| compound | symmetry | theory | result |
|---|---|---|---|
| NaCuTe | Pnma | r2SCAN+rVV10 | density ρ 4.91 g cm⁻³; cohesive energy E_c 3.13 eV atom⁻¹ |
| PbSr4Te5 | No. 87 | r2SCAN+rVV10 | G 23 GPa; elastic modulus 57 GPa |
| Gd3CuO6 | P-1 | r2SCAN+U | density ρ 7.84 g cm⁻³; decomposition energy ΔE_d (compound minus competing phases) 27 meV atom⁻¹ |
| Pd7Ni2Te | No. 147 | GGA-PBEsol | volume 14 A^3/atom |